DFT results

With rVV10, we obtain for Zr3S2SeTe3 (space group R3) a density of states N(E) averaged over approximately EF ± 0.2 eV of 0.223 states/eV per atom, an arithmetic mean of the Voigt and Reuss shear moduli of 19.14 GPa, a polycrystalline Young's modulus (Hill) of 47.83 GPa, a c11 of 87.06 GPa, a c12 of 20.88 GPa and a c13 of 12.56 GPa. Calculations on PdNiO2 (space group R-3m) (+1% biaxial strain in the (0001) plane) with LDA yield a density of states N(E) averaged over approximately EF ± 0.2 eV of 0.622 states/eV per atom, a Fermi-surface average of vF of 3.115 10⁵ m/s, an E(ε) − E(0) of 1.880 meV per atom and a direction-averaged in-plane stress σip (positive for tension) of 3.254 GPa. Calculations on TaMo5 (space group C2/m) with LDA yield a density of states N(E) averaged over approximately EF ± 0.2 eV of 0.516 states/eV per atom. With HSEsol, we obtain for trigonal BaSi2 (space group P-3m1) (+1.5% biaxial strain in the (0001) plane, other dimensions held) a density of states N(E) averaged over approximately EF ± 0.2 eV of 0.220 states/eV per atom, a Fermi-surface average of vF of 6.203 10⁵ m/s, an E(ε) − E(0) of 5.624 meV per atom and a direction-averaged in-plane stress σip (positive for tension) of 2.338 GPa. Calculations on orthorhombic TaNb (space group Cmme) (using the TaW cell parameters) with r²SCAN yield a density of states N(E) averaged over approximately EF ± 0.2 eV of 1.287 states/eV per atom, a Fermi-surface average of vF of 4.821 10⁵ m/s, a free-carrier plasma energy averaged over all directions of 8.669 eV and a directionally averaged resistivity–mean free path product of 4.406 10⁻¹⁶ Ω m². Calculations on cubic WFeCoSi (space group F-43m) (using the NbFeCoSi cell parameters) with r²SCAN yield a density of states N(E) averaged over approximately EF ± 0.2 eV of 0.455 states/eV per atom, a Fermi-surface average of vF of 4.184 10⁵ m/s, a spin polarization near EF of 79.56 % and a largest local magnetic moment (spin contribution) of 1.535 μ_B. With SOGGA, we obtain for Ga2NSb (space group Pmc21) (at 2 GPa) a density of states N(E) averaged over approximately EF ± 0.2 eV of 0.231 states/eV per atom. Calculations on IrNiGeSi (space group Pmc21) with r2SCAN+rVV10 yield a density of states N(E) averaged over approximately EF ± 0.2 eV of 0.316 states/eV per atom. With r²SCAN, we obtain for tetragonal ScHfIr2 (space group I4/mmm) a density of states N(E) averaged over approximately EF ± 0.2 eV of 0.414 states/eV per atom, a Fermi-surface average of vF of 5.734 10⁵ m/s, a free-carrier plasma energy averaged over all directions of 5.116 eV, a ħω_p,ab of 3.056 eV, an intraband plasma frequency ωp (E ∥ c) of 7.736 eV and a directionally averaged resistivity–mean free path product of 13.76 10⁻¹⁶ Ω m². Calculations on orthorhombic ZrVNb2N4 (space group Pmm2) (using the ZrTaNb2N4 cell parameters) with HSEsol+SOC yield a density of states N(E) averaged over approximately EF ± 0.2 eV of 0.354 states/eV per atom. With SCAN, we obtain for ZrTiNi (space group P4/nmm) (on the lattice of ZrTiPd) a density of states N(E) averaged over approximately EF ± 0.2 eV of 1.101 states/eV per atom. With r²SCAN, we obtain for A15 V3Sb (remark: doubtful: the average over energy may be far from the value at the Fermi level itself, and can even change the other way) a density of states N(E) averaged over approximately EF ± 0.2 eV of 0.497 states/eV per atom.